Calculated properties

DFT-r2SCAN predicts that wurtzite-derived BeSiN₂(2 1 0) surface (remark: may be polar) has a surface energy of 2.79 J/m2.